Simulation summary

We ran r²SCAN+SOC on Cd4S3Te (R3m) and found that its formation energy is -0.72 eV atom⁻¹.

We ran revTPSS on AsS2Sc3 (Immm, No. 71) (remark: doubtful: it includes the strain energy of another functional's geometry) and found that its formation energy is -1.83 eV atom⁻¹.

We ran r²SCAN+rVV10 on Br2IIn (C2/m, No. 12) and found that its formation energy is -0.64 eV atom⁻¹.

When Ca2EuIn3La3Zn3 (Imm2, No. 44) is calculated with PET-OMat-S (machine-learned potential), the formation energy is -0.41 eV atom⁻¹.

When the gallium aluminum phosphide Ga5AlP6 (P31m, No. 157) is calculated with DFT (PBEsol), the formation energy is -0.43 eV atom⁻¹.

When the zirconium nickel copper silicide ZrNiCuSi2 (I-4m2, No. 119) is calculated with hybrid DFT (HSE06), the formation energy is -0.72 eV atom⁻¹.

We ran DFT (r2SCAN) on the Ta-W-Ti compound TaW2Ti (Pm, No. 6) and found that its formation energy is -0.03 eV atom⁻¹.

We ran SCAN+rVV10 on ordered SnS0.5Te0.5 (Pmn21, No. 31) and found that its formation energy is -0.33 eV atom⁻¹.

We ran DFT (LDA) on the Pt-Ga-Sn compound Pt10GaSn (P-1, No. 2) (remark: doubtful: it includes the strain energy of another functional's geometry) and found that its formation energy is -0.23 eV atom⁻¹.

When AgSbSe (Pnma, No. 62) is calculated with optB86b-vdW (remark: doubtful: it includes the strain energy of another functional's geometry), the formation energy is -0.02 eV atom⁻¹.

We ran DFT (r2SCAN) on LaYH4 (P4/mmm) (1 + 1 superlattice) and found that its formation energy is -0.76 eV atom⁻¹.

When the Zr-Pd-Ag-In compound Zr2PdAg3In2 (P-4m2, No. 115) is calculated with DFT (r2SCAN), the formation energy is -0.33 eV atom⁻¹.

We ran DFT (PBEsol) on MgHgS2 (P-4m2) and found that its formation energy is -0.80 eV atom⁻¹.

We ran DFT (r2SCAN) on the indium gallium aluminum antimonide In3Ga2Al2Sb7 (R3m, No. 160) and found that its formation energy is -0.22 eV atom⁻¹.

We ran PET-MAD-S 1.6 (machine-learned potential) on Lu2AlGaN4 (C2/m) and found that its formation energy is -1.37 eV atom⁻¹.

We ran rVV10 on Sc3CdGa2 (P4/mmm) (remark: doubtful: it includes the strain energy of another functional's geometry) and found that its formation energy is -0.47 eV atom⁻¹.